First-principles data

r2SCAN+rVV10 gives interfacial In in the Cu(111)/two-layer graphene coincidence supercell (one solute atom per 0.66 nm², matched at 12:13 surface cells, rotated by 16.1°, graphene strained by -1.5% and -1.5%) (remark: not checked against measurements; an idealized interface, with no sites tried inside the graphene) a free-surface segregation energy from a substitutional site in bulk Cu (negative if bound) (solute on the graphene fracture surface) of 1.59 eV.

DD-PBE0 on HSE06 geometries predicts that the arsenic–tin complex (As_Ga–Sn_Ga) in zinc-blende gallium arsenide (charge 0, spin 1/2, about Cs symmetry, nucleus: As with 3 Ga at 2.44 to 2.45 Å and 1 As at 2.51 Å, 2.51 Å from the atom with the most spin) has a CQ(⁷⁵As) of 51.6 MHz and a Voronoi spin population of the atom of 0.091 electrons.